Q: What does HSE06 hybrid DFT give for a neutral K-on-Cs antisite in CsK2PdF5 (space group P4/mbm) (36-atom cell)?
A: The mean outward shift of the defect site's first shell of neighbours is -0.098 Å and the largest shift of a host atom is 0.125 Å.

Q: What does r2SCAN meta-GGA give for a neutral W vacancy defect in HfNb$_2$WN$_4$ (space group P$\bar{6}$m2) (cell size N$_{atoms}$ = 32)?
A: The mean outward shift of the defect site's first shell of neighbours is 0.096 Å and the largest shift of a host atom is 0.100 Å.

Q: What does r2SCAN meta-GGA give for a neutral Pt vacancy defect (next to 2 Ge and 10 Pt) in Pt$_7$Ge (space group Fm$\bar{3}$m) (cell size N$_{atoms}$ = 32)?
A: The mean outward shift of the defect site's first shell of neighbours is -0.111 Å and the largest shift of a host atom is 0.361 Å.

Task: estimate the r2SCAN meta-GGA result for neutral antisite Pd on the Cu sublattice (site 2 of 2) in Y$_5$PdCu$_4$ (space group P4/mmm) (cell size N$_{atoms}$ = 40).
Answer: mean outward shift of the defect site's first shell of neighbours -0.001 Å and largest shift of a host atom 0.027 Å

Q: What does r2SCAN meta-GGA give for neutral antisite As on the Sb sublattice (site 1 of 2) in ordered In$_{0.5}$Ga$_{0.5}$As$_{0.25}$Sb$_{0.75}$ (space group Amm2) (cell size N$_{atoms}$ = 32)?
A: The mean outward shift of the defect site's first shell of neighbours is -0.133 Å and the largest shift of a host atom is 0.145 Å.

Task: estimate the r2SCAN meta-GGA result for a neutral Na vacancy in NaAu3HfTe4 (space group P-43m) (36-atom cell).
Answer: mean outward shift of the defect site's first shell of neighbours -0.197 Å and largest shift of a host atom 0.197 Å

Task: estimate the HSE06 hybrid DFT result for a neutral Se vacancy defect (next to 3 Ba, 1 Pb and 2 Sr) in Ba$_2$SrPbSe$_4$ (space group P2/m) (cell size N$_{atoms}$ = 32).
Answer: mean outward shift of the defect site's first shell of neighbours -0.037 Å and largest shift of a host atom 0.448 Å

Q: What does r2SCAN meta-GGA give for a neutral K vacancy defect (site 1 of 2) in K$_2$CaSnO$_4$ (space group P2/m) (cell size N$_{atoms}$ = 32)?
A: The mean outward shift of the defect site's first shell of neighbours is 0.056 Å and the largest shift of a host atom is 0.146 Å.